Crystal, System, Functional, Remark, Result
polar orthorhombic (Pca21) Hf0.5Zr0.5O2 with Ga on 6.25% of the cation sites and P on 6.25% of the cation sites, "stress-free, one quasi-random Hf14Zr14Ga2P2O64 cell", DFT (LDA), -, "average low-frequency dielectric constant at constant strain 23.3; ε11^S (static, a = long axis) 19.8; static relative permittivity εr along the b axis at constant strain 24.1; polar-axis (c) static dielectric constant, strain-clamped 26.0"
t-ZrO2:Tb (P42/nmc) with 18.8% Tb on the cation sublattice and 4.69% charge-compensating V_O on the O sublattice, "stress-free, Zr26Tb6O61 SQS supercell, one configuration", r²SCAN+rVV10, "this method missed its lab check; the tetragonal cell is distorted, and is tetragonal only on average; nearer to cubic than to tetragonal", average low-frequency dielectric constant at constant strain 34.0; lowest principal static dielectric constant at constant strain 31.0; intermediate principal clamped static permittivity ε^S 35.2; maximum principal value of the clamped static dielectric tensor (constant strain) 35.8
polar Pca2₁ phase of HfO2 with 6.25 cat.% Sc and 3.12 cat.% Mo, "stress-free, Hf29Sc2MoO64 SQS supercell, one configuration", DFT-HSE06, -, "average low-frequency dielectric constant at constant strain 22.4; ε11^S (static, a = long axis) 18.9; static relative permittivity εr along the b axis at constant strain 24.2; polar-axis (c) static dielectric constant, strain-clamped 24.1"
ZrO2 in the monoclinic P21/c phase with cation-site fractions of 12.5% Y and 6.25% Si and a compensating O-site vacancy fraction of 3.12%, "stress-free, Zr26Y4Si2O62 SQS supercell, one configuration", DFT (LDA), the monoclinic phase is strongly distorted, average low-frequency dielectric constant at constant strain 18.6; lowest principal static dielectric constant at constant strain 16.5; intermediate principal clamped static permittivity ε^S 18.1; maximum principal value of the clamped static dielectric tensor (constant strain) 21.3